{"formula": "CdTi4P4S", "sg": "I4/mmm", "xc": "DFT-PBE", "density of states within about 0.2 eV of the Fermi level [states/eV per atom]": 0.758}